Compound; Symmetry; System; Theory; Remark; Result
TaVB3; Cmcm; (131) surface, ending in B over B and VB; DFT (r2SCAN); -; mean in-plane tensile surface stress 4.1 N/m
monoclinic ZrO2; P21/c; Nb on Zr's site next to Sr on Zr's site; hybrid DFT (HSE06); "the host may rearrange around Nb_Zr–Sr_Zr(+1); the host may rearrange around Sr_Zr(0)"; pairing energy for Nb(Zr)^+ + Sr(Zr)^0 -> (Nb(Zr)-Sr(Zr))^+ (positive if bound) 0.16 eV
Bi3InMo2O12; C2/c; Sn on In's site; r²SCAN with HSE06 band edges; further charges may be stable; emission linewidth at 300 K for hole capture by the 0 charge state 0.63 eV
Ca1 O12 S3 Zr1; R3c, no. 161; O vacancy defect, 18b position, fractional coordinates 0.03, 0.21, 0.56; r²SCAN with HSE06 band edges; further charges may be stable; "(+/0) donor level above the valence band 1.70 eV; (+/0) donor level below the conduction band 4.20 eV"
Pd0.25Pt0.75Ge; Pnma, no. 62; random mixed crystal; DFT (r2SCAN); -; "enthalpy of mixing -8.5 meV atom⁻¹; regular solution parameter Ω -0.090 eV per shared site; density 12.46 g/cm3; volume in excess of the Vegard's law prediction 0.0 %"
EuAg5; P6/mmm; (10-11) surface, ending in Ag over Ag and Ag; DFT (r2SCAN); -; E_vac − E_F 4.05 eV
rankinite (tricalcium disilicate); -; -; DFT (r2SCAN); -; calculated direct band gap 5.09 eV
Ca1 Fe2 O24 P6 Ti2 (01-12) surface; R3, no. 146; top layer 2 O (out of CaO3), then O, from the bulk band edges; hybrid DFT (HSE06); -; ionization energy 8.61 eV
Gd2BiO2; I4/mmm; dilute Sb solute; DFT (r2SCAN); "it replaces Bi; with a chemical potential of -1.4 eV for the replaced atom"; E_sol relative to the pure solute element -1.59 eV
Ta7Mo; C2/m; (001) surface, ending in Mo over Ta and, on the other side, ending in Ta over Ta and Ta; DFT (r2SCAN); -; "mean specific surface energy 2.98 J m⁻²; half the trace of the mean surface stress tensor (tensile positive) 2.3 N/m"
Al3 Zn5 (221) surface; Cmmm, no. 65; top layer Al3 Zn5, then Al3 Zn5; DFT (r2SCAN); -; mean in-plane tensile surface stress 2.4 N/m
cadmium telluride; -; Te-vacancy-assisted migration of Te-site Cl, singly positive; hybrid DFT (HSE06); "The lowest form's or the saddle's largest moves, in the smaller cell and then in HSE06, add up to over 0.8 Å, so HSE06's value is less sure; this method missed its lab check"; activation energy for 3D migration 1.59 eV
Ag1 Ba1 La1 S1 Te2 (011) surface; Cmcm, no. 63; top layer Ag, then Te, from the bulk band edges; hybrid DFT (HSE06); -; ionization energy 5.57 eV
Ge7 Si9 (120) surface; P1, no. 1; top layer Ge3Si5, then Ge4Si4; DFT (r2SCAN); -; E_vac − E_F 4.77 eV
indium phosphide; -; In vacancy defect neighboring P-site C; hybrid DFT (HSE06); "C_P–v_In(+1) can rearrange into a lower defect; C_P–v_In can rearrange into a lower defect; v_In(0) can rearrange into a lower defect; the host may rearrange around v_In(0); v_In can rearrange into a lower defect"; pairing energy for C(P)^- + Vac(In)^0 + 2 h⁺ -> (C(P)-Vac(In))^+ (positive if bound) 2.43 eV
silicon; -; substitutional Zn dopant neighboring a substitutional S dopant; hybrid DFT (HSE06); shallow levels aren't counted; "highest stable charge state q_max 1 e; lowest stable charge state 0 e"
silver bismuth sulfide; R-3m, no. 166; antisite Ag on the Bi sublattice; r²SCAN with HSE06 band edges; further charges may be stable; "(0/-) acceptor level above the valence band 0.00 eV; (0/-) acceptor level below the conduction band 1.11 eV; (-/2-) double acceptor level above the valence band 0.00 eV; (-/2-) double acceptor level below the conduction band 1.10 eV"
B2 N1 Rh2 Sr1 (001) surface; I4/mmm, no. 139; top layer SrN, then B; DFT (r2SCAN); -; E_vac − E_F 2.05 eV
strontium digermanide (100) surface; Pnma, no. 62; top layer Sr, then Ge; DFT (r2SCAN); -; specific surface energy 0.57 J m⁻²
Ni1 O4 Zn2; Imma, no. 74; -; DFT (r2SCAN); -; volume per atom 10.1 Å³/atom
Nb0.75Zr2.25Zn3N; Fd-3m, no. 227; random mixed crystal; DFT (r2SCAN); -; "enthalpy of mixing 6.1 meV atom⁻¹; regular solution parameter Ω 0.076 eV per shared site; net spin moment m_s 0.00 μB per atom; density 7.50 g/cm3; volume in excess of the Vegard's law prediction 0.3 %"
As1 In1 S3; Pnma, no. 62; interstitial S; r²SCAN+rVV10 with HSE06 band edges; further charges may be stable; "(4+/2+) transition level above the valence band 0.44 eV; (4+/2+) transition level below the conduction band 1.22 eV; (2+/0) transition level above the valence band 0.86 eV; (2+/0) transition level below the conduction band 0.80 eV"
Ge1 Pd1 S2 Se1; C2/m, no. 12; Ge-site Sb; r²SCAN+rVV10 with HSE06 band edges; -; "(+/0) donor level above the valence band 1.13 eV; (+/0) donor level below the conduction band 0.91 eV; (0/-) acceptor level above the valence band 1.56 eV; (0/-) acceptor level below the conduction band 0.48 eV"
Ag1 F1 S1 Sr1; P4/nmm, no. 129; Ag vacancy defect, at the defect's most favorable μ limit; r²SCAN with HSE06 band edges; The perfect crystal gains by a distortion that a defect or a carrier set off in another calculation, so it is probably unstable at 0 K, and these numbers are for the undistorted form; "defect formation energy of the 0 charge state for E_F at the valence band edge 0.90 eV; defect formation energy of the -1 charge state for E_F at the valence band edge 0.95 eV"